Calculated properties

| Formula | Symmetry | Functional | Result |
|---|---|---|---|
| Cr2C | Pnma | r²SCAN | resistivity–mean free path product along the worst axis 19.7 ×10⁻¹⁶ Ω m² |
| titanium(II) telluride | P63/mmc, #194 | r²SCAN | resistivity–mean free path product along the worst axis 51.6 ×10⁻¹⁶ Ω m² |
| Sr2AlGe3 | Fmmm | r²SCAN | resistivity–mean free path product along the worst axis 50.1 ×10⁻¹⁶ Ω m² |
| Fe5IrPt2 | I4/mmm | r²SCAN | resistivity–mean free path product along the worst axis 11.0 ×10⁻¹⁶ Ω m²; spin polarization of the current 63 % |
| ordered Cu3Sn0.5Ge0.5 | Pmm2, #25 | r²SCAN | resistivity–mean free path product along the worst axis 11.4 ×10⁻¹⁶ Ω m² |
| IrPt6Zn | C2/m | r²SCAN | resistivity–mean free path product along the worst axis 11.3 ×10⁻¹⁶ Ω m²; spin polarization of the current 5 % |
| SrIrAl3 | Imma, #74 | r²SCAN | resistivity–mean free path product along the worst axis 62.1 ×10⁻¹⁶ Ω m² |
| BaRh3Si2 | P6/mmm, #191 | r²SCAN | resistivity–mean free path product along the worst axis 50.1 ×10⁻¹⁶ Ω m² |
| AgAu6Zn5 | Cmmm | r²SCAN | resistivity–mean free path product along the worst axis 10.7 ×10⁻¹⁶ Ω m² |
| EuZn2Ge2 | I4/mmm, #139 | r²SCAN | resistivity–mean free path product along the worst axis 25.4 ×10⁻¹⁶ Ω m²; spin polarization of the current 3 % |
| Ni3Zn2Ge | Cmmm, #65 | r²SCAN | resistivity–mean free path product along the worst axis 9.00 ×10⁻¹⁶ Ω m² |
| CaNiGa3Ge | I4mm, #107 | r²SCAN | resistivity–mean free path product along the worst axis 31.1 ×10⁻¹⁶ Ω m² |
| Mg2Ag3Au2 | C2/m, #12 | r²SCAN | resistivity–mean free path product along the worst axis 12.9 ×10⁻¹⁶ Ω m² |
| BaPtCuAl | R3m | r²SCAN | resistivity–mean free path product along the worst axis 33.7 ×10⁻¹⁶ Ω m² |
| MgHf4Zr5 | P4/mmm, #123 | r²SCAN | resistivity–mean free path product along the worst axis 28.2 ×10⁻¹⁶ Ω m² |
| Ca3Zn8Ga3 | Immm, #71 | r²SCAN | resistivity–mean free path product along the worst axis 20.6 ×10⁻¹⁶ Ω m² |
| CaRhIrGa2 | P4/nmm, #129 | r²SCAN | resistivity–mean free path product along the worst axis 34.8 ×10⁻¹⁶ Ω m² |
| SrMg5In7 | Imm2, #44 | r²SCAN | resistivity–mean free path product along the worst axis 17.9 ×10⁻¹⁶ Ω m² |
| AuSbO3 | C2/m, #12 | r²SCAN | resistivity–mean free path product along the worst axis 871 ×10⁻¹⁶ Ω m² |
| Nb2Cr3Ga | R-3m, #166 | r²SCAN | resistivity–mean free path product along the worst axis 13.7 ×10⁻¹⁶ Ω m² |
| ordered Sr0.5Ca1.5Au | Pmc21, #26 | r²SCAN | resistivity–mean free path product along the worst axis 29.9 ×10⁻¹⁶ Ω m² |
| Cu2AgZn2Al2 | C2/m, #12 | r²SCAN | resistivity–mean free path product along the worst axis 13.5 ×10⁻¹⁶ Ω m² |
| Sc6Zr2N | C2/c | r²SCAN | resistivity–mean free path product along the worst axis 79.7 ×10⁻¹⁶ Ω m²; spin polarization of the current 28 % |
| Sr2Sn3 | Immm, #71 | r²SCAN | resistivity–mean free path product along the worst axis 128 ×10⁻¹⁶ Ω m² |